TaGe [F-43m] by PBEsol (remark: doubtful: the cell is unstable against strain in DFT) -> c<sub>11</sub> 103.9 GPa, c<sub>12</sub> 93.62 GPa, c<sub>44</sub> -15.87 GPa
TaVS<sub>5</sub> [I4mm] by r²SCAN -> heat of formation -0.51 eV per atom